Simulation summary

r2SCAN+rVV10 run on fluorinated monoclinic HfO2(-111), with 18.3 F per nm², ligand transfer F* + SiF2Cl2 → Cl* + SiF3Cl, which hands Cl to a top Hf atom (originally bonded to 5 F and 3 O), 1.31 nm² cell (remark: the starting site has a lower form; the surface is metastable, as it has a lower form) finished: Bader charge of the reacting Hf atom in the activated complex = 2.81 e, Bader charge of the reacting F atom in the activated complex = -0.83 e, Bader charge of the reacting Si atom in the activated complex = 3.26 e, Bader charge of the reacting Cl atom in the activated complex = -0.67 e
r2SCAN with HSE06 band edges run on ordered Sc0.125Al0.875N (space group Cm), Ag_Al, chemically ordered alloy, host site 2a with 4-fold N coordination, d_avg = 1.91 Å, in the growth limit that most favors the defect, μ_Ag = 0 eV and μ_Al = -2.23 eV vs. the elements (remark: the host itself is unstable; the chemical potentials are unsure; the defect may not keep this charge in a larger cell; an unsure finite-size correction; not checked against measurements) finished: formation energy (charge +3, Fermi level at VBM) = 4.50 eV